First-principles data

Compound; System; Functional; Remark; Initial-state ΔBE(O 1s) vs. the O mean in the defect-free film [eV]
InGaZnO4 in a low-density amorphous state at 5.53 g/cm³; O atom (neighbours Ga at 1.84 Å (which has 4 O), Zn at 1.96 Å (4 O), In at 2.15 Å (5 O)), defect-free, quenched sample 4; r2SCAN; "not checked against measurements; a learned potential made the glass"; -0.34